DFT results

RPBE on rescaled r²SCAN geometries gives the Al-Cl complex (substitutional Al and off-center substitutional Cl on two Ru sites) in hexagonal Ru (ruthenium) (space group #194) (separated by 3.15 Å, their lattice sites by 2.65 Å, no host atom adjacent to both, 4 Ru around Cl, 96-site supercell) (remark: the same calculation in r2SCAN missed its lab check on indium's pairs in Cu and Ag; may include binding to the vacancy beside Cl; the interaction reaches far, so further shells and periodic images may matter) an E_bind (> 0 attractive, < 0 repulsive) of 0.184 eV.